First-principles data

We ran LAK on r2SCAN geometries on an O atom (bonded to 1 Ga and 2 Zn; to 2 Ga and 1 Zn without the defect; 1.65 Å from the defect) at an O vacancy (charge +2; the missing O was bonded to 1 In, 1 Ga and 1 Zn; nearest metals Ga at 1.8 Å, Zn at 1.8 Å, In at 2.2 Å, Zn at 2.8 Å and Zn at 3.3 Å) in InGaZnO4 in a low-density amorphous state at 5.53 g/cm³ (remark: such values missed their lab check; a learned potential made the glass) and found that its C_Q(¹⁷O) is 5.38 MHz.